Computed values

We ran r2SCAN+rVV10 on the (10-10) surface of MgCu3Ga2 in P63/mmc (10.8 Å film) (remark: doubtful: it includes the strain energy of another functional's geometry) and found that its surface formation energy is 1.55 J m-2.

When the (11-20) surface of ZnKP in No. 187 (slab thickness = 10.1 Å) is calculated with HSE06 hybrid DFT, the surface formation energy is 0.53 J m-2.

When the (311) surface of WTa in No. 227 (slab thickness = 5.8 Å) is calculated with DFT (PBEsol), the surface formation energy is 3.74 J m-2.

We ran PET-OMat-S+D3(BJ) (machine-learned potential) on the (11-20) surface of ordered In0.25Ga0.5Al0.25P in No. 156 (slab thickness = 5.9 Å) and found that its surface formation energy is 0.91 J m-2.